First-principles data

## KTlO (C2/m, No. 12), electron carriers
r²SCAN + SOC results
absolute Seebeck coefficient S(T = 900 K) at doping level N = 1e+18 cm⁻³: -590 μV K⁻¹
absolute Seebeck coefficient S(T = 900 K) at doping level N = 1e+19 cm⁻³: -393 μV K⁻¹
absolute Seebeck coefficient S(T = 900 K) at doping level N = 1e+20 cm⁻³: -204 μV K⁻¹
absolute Seebeck coefficient S(T = 900 K) at doping level N = 1e+21 cm⁻³: -62 μV K⁻¹